When Mn migration by the interstitial mechanism in ZrSiO4 (I41/amd) (path: the lowest for long-range travel along one line, charge +3) is calculated with r2SCAN (remark: the supercell may bias an open shell's anisotropy; not checked against measurements), the diffusion barrier at -1.5% volume change under isotropic (hydrostatic) strain is 0.721 eV, the diffusion barrier at +1.5% volume change under isotropic (hydrostatic) strain is 0.684 eV, the E_m at -2% biaxial (001) in-plane strain is 0.799 eV, the E_m at +2% biaxial (001) in-plane strain is 0.609 eV, the migration energy at -1% strain under uniaxial stress along [100], most favorable orientation is 0.760 eV and the migration energy at +1% strain under uniaxial stress along [100], most favorable orientation is 0.714 eV.
We ran r2SCAN on diffusion of interstitial Sb in hafnon (hafnium orthosilicate) (path: the lowest for long-range travel along one line, charge +3) (remark: a rival form or path lies close; not checked against measurements) and found that its diffusion barrier at -1.5% volume change under isotropic (hydrostatic) strain is 1.753 eV, its diffusion barrier at +1.5% volume change under isotropic (hydrostatic) strain is 1.870 eV, its E_m at -2% biaxial (001) in-plane strain is 1.692 eV, its migration energy at -1% strain under uniaxial stress along [100], most favorable orientation is 1.811 eV and its migration energy at +1% strain under uniaxial stress along [100], most favorable orientation is 1.846 eV.